DFT (PBEsol) run on Ni₂AgIn₂, thin film exposing the (11-20) face, approximately 9 Å thick, with Pd on the outermost Ag sites (remark: doubtful) finished: mean density of states in a window of roughly ±0.2 eV centred on EF = 0.542 states/eV per atom
BLYP run on Ti₃Al(001) slab [Pmmn, #59], d_slab = 10.1 Å finished: mean density of states in a window of roughly ±0.2 eV centred on EF = 1.183 states/eV per atom